* orthorhombic Cs2VSbSeS4 (Pnma): r2SCAN+rVV10 density ρ 3.52 g/cc, E_hull (compound itself excluded from the hull) 19 meV/atom, energy of cohesion 3.75 eV atom⁻¹
* orthorhombic Cs2Cd3S4 (Pnma): DD-RSH-CAM with spin-orbit coupling calculated E_g^dir − E_g (DD-RSH-CAM) 0.00 eV
* Ti3Ag2ZnGa6 (P4/mmm): r2SCAN+rVV10 net magnetic moment μ 0.00 μB per atom
* tetragonal Rh2TiSn(213) slab (I4/mmm): GGA-PBEsol work function φ 4.02 eV
* rhombohedral Rb2CaSbO3F3 (R3m): derived from HSE06, and from the study of self-trapping (r2SCAN, with the carrier's self-interaction removed), with any spin-orbit correction calculated band gap (including any spin-orbit correction) minus the self-trapped electron level depth 0.96 eV
* trigonal CaHgSn2As2 (P-3m1): r2SCAN+rVV10 density ρ 6.60 g/cc, energy of cohesion 3.15 eV atom⁻¹, electronic density of states at the Fermi level N(E_F) 0.23 per eV per atom
* triclinic ordered Mg0.75Cd0.25In1.25Ga0.75S4 (P1): r²SCAN atomic volume 21.2 Å³ per atom
* cubic PtCu7 (Fm-3m): r²SCAN density ρ 11.04 g/cc, E_hull (compound itself excluded from the hull) -7 meV/atom, energy of cohesion 4.21 eV atom⁻¹, electronic density of states at the Fermi level N(E_F) 0.24 per eV per atom